First-principles data

* IrAl3(010) slab (#62), thickness t = 11.5 Å: sX-LDA calculated energy gap 0.0 eV
* Cu2NiAsS4(100) slab (#121), thickness t = 7.8 Å: DFT-PBEsol work function 5.1 eV
* ZnGa2O4 (#74), V_Zn^{0}, periodic cell with 28 atoms: DFT-PBEsol total magnetization of the cell 2 Bohr magnetons, largest on-site spin moment 0.212 Bohr magnetons
* CuCo2As2O8(001) slab (#2), thickness t = 6.2 Å: r2SCAN+rVV10 largest on-site spin moment 2.589 Bohr magnetons
* fcc Ir (Fm-3m), neutral Ir interstitial, 27-atom cell: DFT-r2SCAN mean density of states in a window of roughly ±0.4 eV centred on E_F 0.910 states/eV per atom
* SrAu4ZnIn (#119): PET-OMAD-S (machine-learned potential) bulk elastic modulus 93 GPa
* NbSe2 (#8), Sb_Se (site 2 of 2), 1 out of 24: DFT-r2SCAN (remark: doubtful: it includes the strain energy of another functional's geometry) energy of substitution 1.9 eV
* Y2C electride (R-3m): DFT (LDA) formation energy per atom -0.3 eV/atom